Task: estimate the r²SCAN result for an In atom (bonded to 6 O; 3.90 Å from the defect) at an O vacancy holding one H (charge -1; as H on metal; the missing O was bonded to 1 In, 1 Ga and 2 Zn; nearest metals Zn at 1.7 Å, Zn at 1.8 Å, Ga at 1.8 Å, In at 2.6 Å and Zn at 3.3 Å) in melt-quenched amorphous InGaZnO4 (quench rate 270 K/ps) (remark: not checked against measurements; a learned potential made the glass; it may ionize in a larger cell; metals trap two of the electrons, and in HSE06 such forms are almost never as stable as charge +1; without the cell's charged background, about 0.2 eV higher per unit of positive charge; with the core hole its sign may differ).
Answer: initial-state In 1s core-level binding energy shift relative to the In average in the defect-free film 0.16 eV and In 1s binding energy shift without final-state effects, relative to the same atom in the absence of the defect 0.03 eV